DFT results

compound	case	method	remark	work function shift relative to the uncoated surface, from the vacuum potential step in the absence of band bending [eV]
bare (10-10) surface of GaN	ordered monolayer of the thiol C11H22S (R-SH → RS* + H*, R = undec-10-enyl, H* on a surface anion), packing density 4.06 molecules/nm², 2 per supercell	r2SCAN+rVV10 on rev-vdW-DF2 geometries	this kind of calculation missed its lab check; such changes were mostly too negative	-0.57
bare rutile SnO2(110)	ordered monolayer of the thiol C6HF5S (R-SH → RS* + H*, R = pentafluorophenyl, H* on a surface anion), packing density 1.86 molecules/nm², 2 per supercell	rev-vdW-DF2	this kind of calculation missed its lab check; sensitive to the slab's thickness; such changes were mostly too negative	-0.74